Calculated properties

Calculations on Ga$_3$Ca$_2$Si$_3$O$_{12}$F (P2$_1$/m) with r²SCAN yield a magnetic moment per atom of 0.00 μB per atom.
Calculations on Al$_2$Ti$_4$CO (P$\bar{3}$m1) with isotropic Eliashberg theory in r²SCAN yield a superconducting transition temperature from isotropic Eliashberg theory of 0.2 K.